DFT results

With r²SCAN, we obtain for sodium perruthenate (space group I41/a, #88) a Néel point of 54 K, a mean-field ordering temperature of 87 K, a θ_CW of -88 K, a magnon bandwidth W of 64 meV, a max. magnon speed of 28 km/s and a lowest magnon propagation speed of 14 km/s.
With r²SCAN, we obtain for Fe1 Sc3 (space group Immm, #71) (remark: With all its spins parallel, the crystal lies 36 meV per spin above this order in r2SCAN, which is far more than in the model. So its spins don't follow the model, and none of these values can be relied on) a Néel point of 232 K, a mean-field ordering temperature of 646 K and a θ_CW of 545 K.
With r²SCAN+U, we obtain for B2 Mn1 O6 Sn1 (space group R-3, #148) a Néel point of 0.93 K, a mean-field ordering temperature of 2.1 K, a θ_CW of -6.3 K, a magnon bandwidth W of 0.41 meV, a max. magnon speed of 0.23 km/s and a lowest magnon propagation speed of 0.08 km/s.
Calculations on SrGdAgSe2S (space group Cmcm) with r²SCAN+rVV10 yield a Néel point of 1.4 K, a mean-field ordering temperature of 2.6 K and a θ_CW of -2.5 K.